{"compound": "In4Al3As7", "space_group": "Imm2", "system": "Ge(As) (next to 3 Al and 1 In), 1 of 14 replaced", "method": "DFT (LDA)", "remark": "doubtful: it includes the strain energy of another functional's geometry", "substitution energy [eV]": 1.54}